Computed values

one Bi atom on substrate-free graphene with a hexagonal six-atom vacancy whose 6 undercoordinated edge atoms are exchanged for O, at the saddle point for penetration through the sheet by r2SCAN+rVV10 (remark: the spin state depends on the k-mesh; the top is a crossing of two electronic states) -> m_Hirshfeld(Bi) 2.15 μB, total magnetic moment 2.9 μB